Computed values

Crystal	Space group	Functional	Bulk modulus K [GPa]
orthorhombic InZr6N4	Cmcm	DFT (LDA)	200